Calculated properties

When ScAlN2 [Cmmm, no. 65] is calculated with LDA, the E_form is -1.8 eV/atom. When Cs2Rb2AuI3 [Cmmm, no. 65] is calculated with r²SCAN, the highest Γ-point phonon frequency of the simulation cell is 79.55 cm-1. We ran LDA on CaAg3Zn2 [P6/mmm, no. 191] and found that its electronic density of states near the Fermi level (within about 0.2 eV) is 0.336 states/eV per atom. When Rh2NiCu4 [I4/mmm] is calculated with r²SCAN, the electronic density of states near the Fermi level (within about 0.2 eV) is 0.958 states/eV per atom, the spin polarisation near the Fermi level is -36.15 % and the largest local magnetic moment (spin contribution) is 0.693 μ_B. When LaO2 [I4_1/amd, no. 141] is calculated with TASK, the electronic density of states near the Fermi level (within about 0.2 eV) is 1.351 states/eV per atom. When 2H-TaSe2 [P63/mmc] is calculated with LDA (VWN), the electronic density of states near the Fermi level (within about 0.2 eV) is 0.838 states/eV per atom. We ran TM on K2CaZnSTe2 [Cm] and found that its theoretical band gap E_g is 2.1 eV. We ran PBEsol+D3(BJ)-ATM on AlGaTe5 [I-4, no. 82] (remark: doubtful) and found that its mean electronic dielectric constant ε_∞ is 18.19 and its n_avg (long-wavelength limit, mean over directions) is 4.264. We ran SCAN on LuIn2Al [P4/mmm] and found that its electronic density of states near the Fermi level (within about 0.2 eV) is 0.414 states/eV per atom. We ran WC on TiOsTe [F-43m, no. 216] and found that its theoretical band gap E_g is 0.6 eV. Experimentally, TiS (P63/mmc) has a formation enthalpy of -65 kcal/mol (298 K). When TiS [P63/mmc] is calculated with r²SCAN, the E_form is -1.6 eV/atom. We ran PET-OMat-S (machine-learned potential) on Ca2Pd3Si [R-3m, no. 166] (+1% (11-20) biaxial strain) and found that its V/N is 19 Å³ per atom. When Na2CdCl4 [Cmmm, no. 65] (lattice parameters set to Na2CdBr4 values) is calculated with r2SCAN+D4 (remark: without LO-TO splitting), the top zone-centre optical mode is 208 cm-1. When Sn3PtS4Se2Te2 [P1, no. 1] is calculated with r2SCAN+D3(BJ), the E_form is -0.4 eV/atom. We ran r2SCAN+rVV10 on GeTe2 (germanium ditelluride) [P-3m1, no. 164] (lattice parameters set to SiTe2 values) and found that its average nearest-neighbor distance ⟨d_NN⟩ is 2.787 Å and its average distance from the Ge site to its 6 nearest neighbors is 2.787 Å. When Zr5Mo [C2/m] (-1.2% biaxial strain in the (001) plane) is calculated with PBEsol, the V/N is 21 Å³ per atom.